{"compound": "Y2PdAg", "space_group": "No. 123", "method": "PET-OMat-S (machine-learned potential)", "lowest optical-branch frequency at the BZ center (negative for an imaginary mode) [1/cm]": 78.19}